Formula	Case	Functional	Remark	Result
(101)-oriented alpha-cristobalite SiO2 with 4.9 Q3 Si-OH surface sites per nm²	band of the bend of OH bonded to Si (mixed with the Si-O stretch of OH bonded to Si; motion of the slab's own bonds; the lower in wavenumber of 2 such; one mode per cell) at the reacting site after the step O-H* + Hf(MeCp)2Me(OMe) → O-Hf(MeCp)Me(OMe)* + MeCpH, 1.6 nm² cell	PBEsol	such values missed their lab check in r2SCAN+rVV10; the product may have lower forms	harmonic wavenumber 962 cm-1
O vacancy near the interface of amorphous Al2O3 on monolayer MoS2	6.2 Å into the amorphous Al2O3 from interface 1, total charge 0, reaction: the O vacancy + H2 → 2 H on its cations	RPBE	one path at one site in one model; may include a change elsewhere in the stack; the H2 is bound to the site; more than one step, with one saddle converged; not checked against measurements	reverse barrier 2.63 eV